Task: estimate the harmonic transition-state theory on RPBE//rev-vdW-DF2 result for the reaction Rh(acac)3* → Rh(acac)2* + acac* on Rh(111) precovered with 23.5 B per nm² (1.57 nm² cell, acac: acetylacetonate) (remark: the layer has a lower arrangement that the search missed; the surface itself rearranges; the search may have missed a lower arrangement of the layer; DFT didn't follow the whole path; may be too fast, as any rise to the separated fragments isn't counted).
Answer: log10 of the reaction probability per gas-surface collision at 300 °C -23.6

Q: What does harmonic transition-state theory on r2SCAN+rVV10//rev-vdW-DF2 give for decomposition of adsorbed Al(CH₃)₃ to adsorbed Al(CH₃)₂ and adsorbed CH₃ on Ru(0001) with 11.8 preadsorbed F atoms per nm² (surface cell area 1.02 nm²) (remark: the same calculation in rev-vdW-DF2 missed its lab check on clean surfaces' barriers; any barrier to entering the layer is left out; no saddle, as the path falls straight to the products; may be too fast, as any rise to the separated fragments isn't counted)?
A: The log10 of the reactive sticking probability at 300 °C, assuming no blocking by the layer is 0.0.

Task: estimate the harmonic transition-state theory on RPBE//rev-vdW-DF2 result for the reaction Ni(iPr-dad)2* → Ni(CH3CH(CH3)NCHCHNC(CH3)CH3)(iPr-dad)* + H* on Ni/Si-terminated NiSi(111) precovered with 1.3 N(CH3)2 per nm² (1.54 nm² cell, iPr-dad: 1,4-diisopropyl-1,4-diazabutadiene) (remark: any barrier to entering the layer is left out; may be too fast, as any rise to the separated fragments isn't counted).
Answer: log10 of the reactive sticking probability at 300 °C, assuming no blocking by the layer -20.3

Q: What does harmonic transition-state theory on r2SCAN+rVV10//rev-vdW-DF2 give for the reaction (CH3)2NNH2* → CH3N(CH2)NH2* + H* on Mo(110) precovered with 2.3 acac per nm² (1.75 nm² cell, acac: acetylacetonate) (remark: the same calculation in rev-vdW-DF2 missed its lab check on clean surfaces' barriers; the layer has a lower arrangement that the search missed; any barrier to entering the layer is left out; may be too fast, as any rise to the separated fragments isn't counted)?
A: The log10 of the reactive sticking probability at 300 °C, assuming no blocking by the layer is 0.0.